According to rev-vdW-DF2, the reaction SiH3N(CH3)2* → SiH2N(CH3)2* + H* on Ni/Si-terminated NiSi(111) precovered with 1.9 Me-amd per nm² (1.54 nm² cell, Me-amd: N,N'-dimethylacetamidinate) (remark: this method missed its lab check on clean surfaces' barriers; the layer rearranges into a higher form than its reference, and a lower one may exist; an adsorbed state may be short-lived; the search may have missed a lower arrangement of the layer) has an activation barrier relative to the adsorbed reactant of 0.34 eV.

According to r²SCAN-D4//ωB97X-D3(BJ), the product complex of the gas-phase protolysis Zr(N(CH$_3$)$_2$)4 + HCOOH → Zr(N(CH$_3$)$_2$)3(HCOO) + HN(CH$_3$)$_2$ (multiplicity = 1) (remark: not checked against measurements) has an enthalpy change from the free reactants at 298 K of -177.6 kJ mol⁻¹.

At the rev-vdW-DF2//r²SCAN+rVV10 level, the reaction Hf(HCOO)3* + F* → Hf vacancy + HfF(HCOO)3(g) at a top Hf atom (originally bonded to 6 F; already out on the surface, 6.3 Å from its lattice site) on F-covered monoclinic HfO$_2$($\bar{1}$11), 18.3 F atoms/nm² (for a reconstructed variant of the surface, lateral cell area 1.31 nm²) (remark: not checked against measurements; includes a rearrangement of the surface; the surface has many rebuilt forms, and lower ones may exist; the surface is metastable, as it has a lower form) shows an etch product desorption energy of 2.86 eV.

At the r²SCAN+rVV10 level, the band of the Si-Cl stretch of Cl bonded to Si (one mode per cell) at the reacting site before the step Cl* + H* → HCl(g) (at neighbouring atoms of two dimers in one row (Si-Cl and Sn-H)) on (2×1)-reconstructed Si(001) with all other surface sites left bare (2.4 nm² surface cell) (remark: not checked against measurements) shows an I$_{IR}$ per cell (E ⊥ surface) of 29 km/mol.